Calculated properties

ScPdAuZn [F$\bar{4}$3m], (110)-oriented surface, 13.5 Å thick layer | LDA | calculated energy gap 0.00 eV
Zr$_{3}$RhPd$_{2}$Al$_{3}$ [P$\bar{6}$2m] | HSE (remark: doubtful: it includes the strain energy of another functional's geometry) | ΔE$_{f}$ -0.94 eV/atom
Hf$_{3}$Mn$_{2}$Ir [P4/mmm], point defect Mo$_\text{Hf}$ (next to 6 Hf and 8 Mn), 16.7% Mo-doped | r²SCAN | lattice parameter along the a axis 3.146 Å | unit-cell parameter c 9.482 Å | average distance from the dopant site to its 14 nearest neighbors 2.864 Å | atomic volume change ΔΩ/Ω$_{0}$ -3.249 %
Cd$_{5}$Se$_{4}$Te [I$\bar{4}$] | bond-order (force field) (remark: without LO-TO splitting) | top zone-centre optical mode 225 1/cm
YRhPtSi$_{2}$ [I$\bar{4}$m2] | HSE | density of states N(E) averaged over approximately E$_{F}$ ± 0.4 eV 0.393 states/eV per atom
Nb$_{2}$MoSe$_{6}$ [C2/m], ultrathin sheet, 1-layer | HSE06+D3(BJ) (remark: doubtful: it includes the strain energy of another functional's geometry) | ΔE$_{f}$ -0.64 eV/atom
Ta$_{2}$Fe$_{3}$Co [P6$_{3}$/mmc], (10$\bar{1}$0)-oriented surface, 12.2 Å thick layer | HSE | calculated energy gap 0.00 eV
MgScCu2 [P4/mmm], Zn substituting for Cu, 1 in 16 | r²SCAN | density of states N(E) averaged over approximately E$_{F}$ ± 0.4 eV 0.487 states/eV per atom
Nb$_{4}$V$_{2}$C$_{3}$, slab cut parallel to the (10$\bar{1}$0) plane, ~9 Å thick ({11-20} of the parent hexagonal lattice), outermost Nb replaced by Ta | HISS | density of states N(E) averaged over approximately E$_{F}$ ± 0.2 eV 0.274 states/eV per atom | electron spin polarization in an energy window around E$_{F}$ -13.61 % | largest on-site spin moment 1.539 μ_B
Nb$_{3}$Ru [Pm$\bar{3}$n], point defect Va$_\text{Nb}$[0], 32-atom host supercell | HSE | density of states N(E) averaged over approximately E$_{F}$ ± 0.4 eV 0.608 states/eV per atom
MgScCu2Ga2 [P-3m1], (11-20) surface, 10.6 Å film | r²SCAN+D3(BJ) | work function φ 4.24 eV
Ge5S2Se2Te [R3m] | HSE12+SOC | calculated direct band gap 1.008 eV | harmonic mean of the directional hole effective masses 0.352 m0
Ti$_{2}$Nb$_{3}$Ta$_{2}$C$_{7}$ [Cm], point defect Ta$_\text{Ti}$[0] (site 2 of 2), vs. pure elements, 42 atoms/cell | SevenNet-0 (machine-learned potential) | E$_{f}$ 0.64 eV
BSF [P2$_{1}$/m], point defect Va$_\text{F}$[0], 24-atom host supercell | r²SCAN+D3(BJ) (remark: doubtful) | largest on-site spin moment 0.412 μ_B
Zr$_{2}$MoB$_{6}$ [P6/mmm], (10$\bar{1}$0)-oriented surface, 18.6 Å thick layer | LDA | work function φ 4.49 eV
ScZrP2 [R-3m], (11-20) surface, 5.5 Å film | r²SCAN | work function φ 4.01 eV
PbB$_{4}$O$_{7}$ [Pmn2$_{1}$], point defect Ga$_\text{Pb}$, 1 in every 4 substituted | r²SCAN50 | calculated maximum gap around the Fermi energy 5.448 eV | calculated E$_{LUMO}$ − E$_{HOMO}$ 5.448 eV | net spin magnetic moment per cell 1 μ_B | largest on-site spin moment 0.267 μ_B
double perovskite Sr$_{2}$CoTeO$_{6}$, point defect Fe$_\text{Co}$, 1 in every 4 substituted | HISS (remark: doubtful) | calculated maximum gap around the Fermi energy 2.802 eV
Co$_{2}$NiGa$_{3}$ [P4/mmm] | GGA-PBEsol | V/N 11.6 Å³/atom
ZrV$_{2}$Ga$_{4}$ [I4/mmm], (101)-oriented surface, 12.0 Å thick layer | r²SCAN | work function φ 4.67 eV
Pd$_{8}$Al$_{7}$Ga [Cmmm], middle one of the dopant pairs | HSEsol | density of states N(E) averaged over approximately E$_{F}$ ± 0.4 eV 0.283 states/eV per atom
SnPO$_{3}$F [P2$_{1}$/c], ultrathin sheet, 2 ML | vdW-DF-cx | electron affinity χ 3.21 eV
Ba2LaTi3O9 [P2/m], Nb substituting for Ti (site 2 of 2), 1 in 6 | r²SCAN | substitution energy E$_{sub}$ 1.77 eV
Hg$_{2}$SSe [I$\bar{4}$2d], point defect Hg$_\text{i}$[0], vs. pure elements, 32 atoms/cell | HSE (remark: doubtful: it includes the strain energy of another functional's geometry) | E$_{f}$ 2.03 eV
Si2Se, Bi substituting for Se in a sheet, 1 in 16 | LDA (remark: doubtful) | net spin magnetic moment per cell 0.444 μ_B | largest on-site spin moment 0.221 μ_B
Ba2CePtO6 [Fm-3m], neutral O vacancy, 40-atom cell | GGA-PBEsol | average outward breathing displacement of the defect's nearest neighbours -0.208 Å | largest atomic shift in the host crystal 0.308 Å
ZrTiAg [P4/nmm] | HSE | V/N 19.2 Å³/atom
Zr$_{3}$NbC$_{2}$N$_{2}$ [P$\bar{6}$m2], point defect W$_\text{Nb}$, 1 in every 4 substituted | MS0 (remark: doubtful: it includes the strain energy of another functional's geometry) | substitution energy E$_{sub}$ 1.24 eV
La$_{8}$P$_{3}$Se$_{5}$ [R$\bar{3}$m], point defect P$_\text{Se}$[0] (site 3 of 3), 32-atom host supercell | optB88-vdW | density of states N(E) averaged over approximately E$_{F}$ ± 0.4 eV 0.435 states/eV per atom
zinc-blende HgSe, point defect Bi$_\text{Hg}$, 1 in every 16 substituted | GGA-PBEsol | substitution energy E$_{sub}$ 0.66 eV
RuIrCu$_{2}$Al$_{8}$ [C222], point defect Pb$_\text{Al}$ (next to 11 Al, 2 Cu, 1 Ir and 1 Ru), 1 in every 24 substituted | HSE | density of states N(E) averaged over approximately E$_{F}$ ± 0.4 eV 0.305 states/eV per atom
Cu3AsS4 [P-43m], Ir substituting for As, 1 in 4 | r²SCAN | density of states N(E) averaged over approximately E$_{F}$ ± 0.4 eV 0.358 states/eV per atom